DFT (LDA) gives AuCuO [Cmme] (on the lattice of InCuO) a mean distance to the nearest neighbour of 1.987 Å and a mean distance from the Au site to its 2 nearest neighbours of 2.289 Å.